{"compound": "trigonal Mn2N", "space_group": "P-31m", "system": "carbon dopant on a nitrogen site (site 1 of 2), substitution level 1/9", "method": "SevenNet-l3i5 (machine-learned potential)", "energy of substitution [eV]": 0.18}
{"compound": "cubic PtAg3", "space_group": "Pm-3m", "system": "antimony dopant on a platinum site, substitution level 1/8", "method": "r²SCAN+D3(BJ)", "energy of substitution [eV]": 0.05}